When BaCu9Si4 (space group I4/mcm, No. 140) (ion: Cu, by: vacancy, directions: 1) is calculated with a learned potential (on structures that it relaxed and DFT didn't), the activation energy for copper migration by the vacancy mechanism along the most favourable path, from a machine-learned interatomic potential is 1.46 eV.